Computed values

Within MS2, orthorhombic scandium indium nitride (Sc₂InN₃) [Immm, no. 71] is found to have a theoretical E_gap of 1.42 eV.
Within DFT-PBEsol, Heusler MnFe₂Al [Fm3̄m, no. 225] (remark: not the ground state) is found to have a Fermi-surface average of vF of 1.188 10⁵ m/s and a maximum spin magnetic moment on a single atom of 2.191 μ_B.
Mg2SiO4 [I4/mmm] was studied in MACE-MPA-0 (machine-learned potential), where its formation energy equals -2.59 eV/atom. Experimentally, Mg2SiO4 (forsterite, Pnma) has a formation enthalpy of -2176.9 kJ/mol (298 K).
monoclinic zirconium molybdenum nitride (ZrMo₅N₆) [C2/m, no. 12] was studied in DFT-r2SCAN, where its lattice parameter a equals 14.99 Å, its b-axis length equals 2.903 Å, its unit cell dimension c equals 5.723 Å, its mass density equals 8.736 g/cm³, its average nearest-neighbor distance ⟨dNN⟩ equals 2.164 Å and its cell angle beta (conventional cell) equals 90.12 °.